DFT results

| Compound | System | Functional | Remark | EB (positive = exothermic binding) from 2 atomic F, same charge 0 on both sides of the reaction [eV] | Binding energy (positive if bound) relative to 2 free F atoms (Fermi level at the VBM of 4H-SiC) [eV] | Binding energy (positive if bound) relative to 2 free F atoms (Fermi level at mid-gap of 4H-SiC) [eV] | Binding energy (positive if bound) relative to 2 free F atoms (Fermi level at the CBM of 4H-SiC) [eV] |
|---|---|---|---|---|---|---|---|
| an O vacancy with added 2 F near the interface of SiO2 on the polar faces of 4H-SiC | 3.1 Å into the amorphous SiO2 from interface 1, the Si face, (0001), of 4H-SiC against SiO2 | hybrid DFT (HSE06) | one site in one model; its depth differs with its charge; not checked against measurements | 11.18 | 9.92 | 11.18 | 11.18 |